Within hybrid DFT (HSE06), monoclinic Pt2 Sc1 Si2 (C2/m, no. 12) is found to have a volume per atom of 16.4 Å3/atom.
monoclinic Cl4 Ga1 O1 Ta1 (C2, no. 5) was studied in r²SCAN+rVV10, where its minimum optical phonon frequency ω_min at the Γ point (imaginary modes negative) equals 15.90 cm^-1.
Co4HfNbSi4 (Cmmm) was studied in DFT (PBEsol), where its bulk modulus K equals 214 GPa.
tetragonal ordered Mg0.5Zn0.5Ge0.5Si0.5P2 (I-4, no. 82) was studied in r²SCAN+D3(BJ)-ATM, where its hole effective mass (harmonic mean over directions) equals 0.342 m_0, its maximum zone-centre phonon frequency ω_max of the modelled cell equals 467.7 cm^-1 and its enthalpy of mixing ΔH_mix from the I-4 end members Zn2GeSiP4 and Mg2GeSiP4 equals 17.57 meV per atom.
Within GFN1-xTB (tight binding), Al4P2AsSb (Amm2) (-1.5% biaxial strain in the (001) plane) is found to have a volume per atom of 21.9 Å3/atom.
tetragonal Ag1 In1 Sn1 (P4/nmm, no. 129) was studied in DFT (r2SCAN), where its average DOS within approximately ±0.2 eV of the Fermi level equals 0.331 states/eV per atom, its isotropically averaged Drude plasma energy equals 7.016 eV, its ħω_p,ab equals 7.857 eV, its Drude plasma energy ħω_p along the c axis equals 4.918 eV, its directionally averaged resistivity–mean free path product equals 12.24 10⁻¹⁶ Ω m² and its in-plane ρλ product equals 9.832 10⁻¹⁶ Ω m².
Within DFT (PBEsol), Al4CN2O (I-42m) (at 6 GPa) is found to have a volume per atom of 10.5 Å3/atom.
La3In2 (Immm) was studied in DFT (r2SCAN), where its a equals 5.327 Å, its b equals 7.407 Å, its cell length c equals 8.193 Å, its volumetric mass density equals 6.639 g/cm^3, its mean nearest-neighbor separation equals 3.134 Å and its average distance from In to its 9 nearest neighbors equals 3.371 Å.
Within MACE-MPA-0 (machine-learned potential), tetragonal Ag1 Pt4 (I4/m, no. 87) is found to have a volume per atom of 15.9 Å3/atom.
Within DFT (r2SCAN), orthorhombic MgSiN2 is found to have a heat of formation of -1.37 eV/atom.
hexagonal WC (P-6m2) (+1.6% uniaxial strain along [0001]) was studied in DFT (r2SCAN), where its average DOS within approximately ±0.2 eV of the Fermi level equals 0.122 states/eV per atom, its strain energy Es equals 7.560 meV per atom and its applied uniaxial stress (σ > 0 for tension) equals 14.35 GPa.
V8Ir (I4/mmm) was studied in vdW-DF-C09 (remark: doubtful: it includes the strain energy of another functional's geometry), where its heat of formation equals -0.24 eV/atom.
BaFeSO (P21/m) was studied in r²SCAN+rVV10, where its calculated electronic band gap equals 1.04 eV.
Within optB88-vdW, monoclinic ordered Hf0.5Ti0.5Se2 (P2/m, no. 10) ((100) biaxial strain, ε = -2%) is found to have a volume per atom of 23.5 Å3/atom.
tetragonal Ga1 Hf1 Ir2 (I4/mmm, no. 139) was studied in DFT-LDA, where its average DOS within approximately ±0.2 eV of the Fermi level equals 0.225 states/eV per atom and its average band velocity magnitude at EF equals 8.801 10⁵ m/s.
1T-SnSe2 was studied in GW (G0W0@HSE06), where its calculated lowest direct bandgap equals 2.082 eV. In experiments on it, the smallest direct gap is 1.62 eV (CdI2 type, single crystal, 300 K, forbidden direct transitions, optical absorption edge).